PBEsol+DMFT gives MnAuZn<sub>6</sub> (space group P4/mmm) a largest long-lived d-shell local moment in the paramagnetic state of 2.845 μB and a largest instantaneous d-electron local moment of 3.085 μB.

DFT-HSE06 predicts that a phosphorus substitutional on germanium (site 4 of 4) in Si<sub>5</sub>CGe<sub>4</sub> (space group P1) (1/12 substitution) (remark: doubtful: the cells may differ in a second way, such as a distortion that only some of them made, so their differences needn't come from the stated change) has an electronic DOS in a window of about ±0.4 eV centered on the Fermi energy of 0.090 states/eV per atom.